Simulation summary

Crystal; Case; Functional; Remark; NQCC C_Q for ¹⁷O [MHz]; η (EFG)
InGaZnO4 (amorphous); "O atom (bonded to 2 Ga and 2 Zn; to 1 In, 1 Ga and 1 Zn without the defect; 3.38 Å from the defect) at interstitial H (charge -1; as a hydroxyl; nearest metals Zn at 2.4 Å, Zn at 2.4 Å, Zn at 2.5 Å, In at 2.7 Å and Ga at 2.8 Å)"; DFT (r2SCAN); "such values missed their lab check; a learned potential made the glass; metals trap two of the electrons, and in HSE06 such forms are almost never as stable as charge +1; includes a lasting rearrangement of the glass"; -4.28; 0.43